First-principles data

[r²SCAN] HfTaW4 (space group Cmmm), on the lattice of TiTaW4: λ_ep = 0.259, mean free path of electrons at room temperature = 15.19 nm